Computed values

HSE06 on r2SCAN+rVV10 geometries gives a freestanding (110)-oriented ZrO2 thin film 8 cation layers thick, cut from the ferroelectric orthorhombic Pca2_1 phase (polar axis c, bare) (remark: not checked against measurements) a surface energy per unit area (mean of both faces) of 1.53 J m-2, a total energy relative to the bulk m-phase (P21/c) of 506.2 meV per cation, a bulk energy of the parent phase with respect to monoclinic P21/c bulk of 62.7 meV per cation and a magnitude of the vacuum potential step across the slab of 0.01 eV. LDA on r2SCAN+rVV10 geometries predicts that a free-standing (001) film of 2 cation layers cut from tetragonal (P42/nmc) Hf0.5Zr0.5O2 (indexed on a 3.6 × 3.6 × 5.2 Å cell, Hf and Zr in alternate planes, bare, held to its symmetry) (remark: not checked against measurements; keeps its phase only while its symmetry is held) has a surface energy per unit area (mean of both faces) of 1.57 J m-2, a total energy relative to the bulk m-phase (P21/c) of 1338.5 meV per cation and a magnitude of the vacuum potential step across the slab of 0.00 eV. one-shot HSE06 on r2SCAN+rVV10 orbitals and geometries predicts that a t-HfO2 (112) slab in vacuum (P42/nmc, 8 cation layers) (indexed on a 3.6 × 3.6 × 5.2 Å cell, with 4 H2O taken up on each face per 36 Å² cell) (remark: the same calculation in r2SCAN+rVV10 missed its lab check; it may have no barrier to the lower form; only metastable) has a surface energy per unit area (mean of both faces, relative to the crystal and free H2O at 0 K) of -0.49 J m-2 and an E_ads per H2O on the clean slab (negative if exothermic) of -1.241 eV.